WSrBa2O6 in Fm-3m, keeping the Ba2CaWO6 lattice / r2SCAN meta-GGA / mean nearest-neighbor separation 2.154 Å / average distance from the Sr site to its 6 nearest neighbors 2.305 Å
VRuFe4 in F-43m / MACE-MPA-0 (machine-learned potential) / ΔH_f -0.03 eV atom⁻¹